When 4 layers of GaS stacked AbbA CaaC AccA CaaC (anion sites in capitals) (site order: bottom to top, uppercase = anion) is calculated with r2SCAN+rVV10 (remark: not checked against measurements), the layer-resolved CBM weight (layer 1, numbered bottom to top) is 7 %, the layer-resolved CBM weight (layer 2, numbered bottom to top) is 35 %, the layer-resolved CBM weight (layer 3, numbered bottom to top) is 43 % and the layer-resolved CBM weight (layer 4, numbered bottom to top) is 15 %.